Compound & Symmetry & System & Theory & Remark & (-1/0) thermodynamic transition level above the valence band edge [eV] & (-1/0) thermodynamic transition level below the conduction band edge [eV] \\
\hline
trigonal SnB$_{2}$O$_{3}$F$_{2}$ & No. 157 & N on the O site (N$_{\mathrm{O}}$) & r2SCAN+rVV10 with HSE06 band edges & further charges may be stable & 1.51 & 4.30 \\